Calculated properties

Formula  Space group  System  Functional  Formation energy [eV per atom]
tetragonal Ir1 La1 Si1  P4/nmm  treated as non-magnetic  PBE  -0.93
monoclinic Ba4 Bi3 O12 Pb1  P2/m  -  r2SCAN  -1.97
tetragonal Dy1 Ru2 Si2  I4/mmm  -  PBE  -0.90
triclinic Cl11 Cu2 Li4 Na3  P-1  -  r2SCAN  -1.65
Ag3AuBr6  P2/m  -  HSEsol  -0.30
tetragonal Br4 Cs1 O1 Ru1  P4<sub>2</sub>/mmc  -  r2SCAN  -0.95
orthorhombic Mn1 O4 Tc1  Pnc2  -  r2SCAN  -1.81
Mn3Co20B6  Fm-3m  -  r2SCAN  -0.13
K3TaTe4  Cmc21  -  PBE  -0.79
Rb3Au3Bi2  R-3m  -  r2SCAN  -0.44
trigonal Al3 Ni1 Pt2  P-3m1  -  r2SCAN  -0.90
orthorhombic Ca2 Cr1 O4  Pnma  -  r2SCAN+U  -2.86
triclinic Al1 Eu2 F7  P-1  -  PBE  -3.64
hexagonal La1 Pt5  P6/mmm  -  r2SCAN  -0.82
rhombohedral Br6 Ge2 Sr1  R3  -  rev-vdW-DF2  -1.07
CoAlO2(OH)2  Pmn21  -  r2SCAN+rVV10  -1.90